Simulation summary

| Compound | Symmetry | Method | Volume per atom [Å³ per atom] |
|---|---|---|---|
| Mg4ZnS4Se | Cm | r²SCAN | 22.6 |
| ordered Ta₁.₅Nb₂.₅Si₃ | Amm2 | PBEsol | 15.7 |
| KRuS3 | R-3m | B3PW91 | 23.7 |
| LiAg₂PO₄ | I-4 | r²SCAN+D4 | 12.0 |
| MgAs2 | Pna21 | MACE-MPA-0 (machine-learned potential) | 27.6 |
| BiY₄Te₃ | Cmmm | LDA | 27.9 |
| RuOsTe4 | P2/m | PET-OMAD-S (machine-learned potential) | 22.9 |
| GeAs₅ | C2/m | r²SCAN | 19.6 |
| Cd2Sn2BiSb3 | C2 | r²SCAN | 35.7 |
| Co₆ScGe₄Si₂ | P6/mmm | PET-OMat-S (machine-learned potential) | 12.8 |
| PbSr₄S₅ | I4/mmm | r²SCAN | 27.4 |
| AgY₅Se₃S | Cm | r²SCAN | 23.9 |